First-principles data

1. amorphous SiO2 surface with an OH density of 4.1 nm⁻², (cyclopentadienyl)tris(dimethylamido)hafnium adsorbed on a full inhibitor layer of HCOOH (bound by HCOOH + OH* → CHO2* + H2O; 4.1 per nm²), 1.45 nm² supercell: ωB97M-V//r2SCAN+rVV10 (remark: not checked against measurements; one patch of a glass that a learned potential made; the slab has a lower form) adsorption energy for molecular (undissociated) adsorption, negative if favourable -0.72 eV